Simulation summary

PBEsol gives GeSi3 (P3m1) (-1.2% biaxial strain in the (0001) plane) an average volume per atom of 20.2 Å³ per atom.